Simulation summary

1. tetragonal AgIn5Se8 (001) on cubic ZnSe (110): r²SCAN+rVV10 work of separation per unit area 0.236 J/m^2, shortest nearest-neighbor distance across the interface 2.86 angstrom, dipole potential step across the interface 0.278 eV